First-principles data

Ge(001) 2×1 surface without co-adsorbates, reaction Si2H5* → SiH2* + SiH3* (decomposition of an adsorbed fragment; the group's SiH3 moves to a surface Ge atom that is bonded to its site, and its Si atom bonds to a surface Ge atom that is bonded to its site) at neighbouring atoms of two dimers in one row (Ge-Si2H5 and Ge-H), A = 2.56 nm² per surface cell
functional: r2SCAN+rVV10
remark: a state with two lone dangling bonds may have a lower, spin-polarized form
ZPE contribution to the reaction energy ΔE: 0.01 eV